Calculated properties

the decomposition of adsorbed Mo(acac)2 to adsorbed Mo(CH3C(O)CC(CH3)O)(acac) and adsorbed atomic hydrogen on Mo(110) (acac: acetylacetonate) was studied in rev-vdW-DF2 (remark: this method missed its lab check), where its activation barrier from the adsorbed reactant equals 1.20 eV. the reaction SiHI* → SiH* + I* on Si-terminated C54-TiSi2(111) was studied in optB88-vdW//rev-vdW-DF2 (remark: the same calculation in rev-vdW-DF2 missed its lab check), where its activation barrier from the adsorbed reactant equals 0.41 eV. the reaction Ni(iPr-amd)2* → Ni(CH3CH(CH3)NC(CH3)NC(CH3)CH3)(iPr-amd)* + H* on Al/Ni-terminated NiAl(110) (iPr-amd: N,N'-diisopropylacetamidinate) was studied in optB88-vdW//rev-vdW-DF2 (remark: the same calculation in rev-vdW-DF2 missed its lab check), where its activation barrier from the adsorbed reactant equals 1.22 eV and its energy of the transition state relative to the gas-phase reactant equals -1.14 eV. isomerization of the cyclic adsorbate cyclo[CCCH(O)CHCHCH]* to ring-opened CHCHCHCCCHO* on Rh(211) was studied in r2SCAN+rVV10//rev-vdW-DF2 (remark: the same calculation in rev-vdW-DF2 missed its lab check; the slab's lower magnetic state isn't used), where its activation barrier from the adsorbed reactant equals 0.97 eV. the reaction CH2NCH2* → CH2NCH* + H* on Ni/Si-terminated NiSi(111) was studied in r2SCAN+rVV10//rev-vdW-DF2 (remark: the same calculation in rev-vdW-DF2 missed its lab check), where its activation barrier from the adsorbed reactant equals 1.27 eV. Within optB88-vdW//rev-vdW-DF2, the CH3N* → CH2N* + H* step on the Ni-terminated δ-Ni2Si(100) slab (axes b < a < c) (remark: the same calculation in rev-vdW-DF2 missed its lab check) is found to have an activation barrier from the adsorbed reactant of 0.79 eV. Within rev-vdW-DF2, the reaction Al(Me-amd)* → Al* + Me-amd* on Ru(10-15) (Me-amd: N,N'-dimethylacetamidinate) (remark: this method missed its lab check) is found to have an activation barrier from the adsorbed reactant of 0.32 eV. Within optB88-vdW//rev-vdW-DF2, the elementary step Al(C2H5)3* → Al(C2H5)2* + C2H5* over the Al termination of θ-CuAl2(001) in the presence of 4.1 preadsorbed C2H5 species per nm² (supercell area of 1.46 nm²) (remark: the same calculation in rev-vdW-DF2 missed its lab check on clean surfaces' barriers; the surface itself rearranges; the layer rearranges into a higher form than its reference, and a lower one may exist; getting through the layer probably has a higher barrier) is found to have an activation barrier from the adsorbed reactant of 0.31 eV.